* L10 PdCd: r2SCAN+rVV10, from the Fermi surface average plasma frequency 7.22 eV
* TaPd<sub>3</sub> in Pm-3m, No. 221: r2SCAN, from the Fermi surface average plasma frequency 4.14 eV
* Heusler Ni<sub>2</sub>HfAl: r2SCAN, from the Fermi surface average plasma frequency 4.79 eV
* Nb2AlC MAX phase in P63/mmc: r2SCAN, from the Fermi surface average plasma frequency 4.76 eV
* Ba4O3 in Pm-3m: r2SCAN, from the Fermi surface average plasma frequency 2.84 eV
* Co<sub>2</sub>NiGe<sub>2</sub> in Pmma, No. 51: r2SCAN, from the Fermi surface average plasma frequency 4.12 eV
* Tl<sub>2</sub>Sb<sub>3</sub>Te<sub>6</sub> in R-3m, No. 166: r2SCAN+rVV10, from the Fermi surface average plasma frequency 2.30 eV
* Sc<sub>2</sub>TaCo<sub>3</sub> in P-3m1, No. 164: r2SCAN+rVV10, from the Fermi surface average plasma frequency 3.72 eV
* Ra<sub>2</sub>Ge in Fm-3m, No. 225: r2SCAN, from the Fermi surface average plasma frequency 0.56 eV
* ScCuSi in P-62m, No. 189: r2SCAN, from the Fermi surface average plasma frequency 2.15 eV
* Na<sub>3</sub>Sn<sub>4</sub>S<sub>8</sub> in C2/m, No. 12: r2SCAN+rVV10, from the Fermi surface average plasma frequency 2.84 eV
* Ti3GeC2 in P63/mmc: r2SCAN, from the Fermi surface average plasma frequency 4.26 eV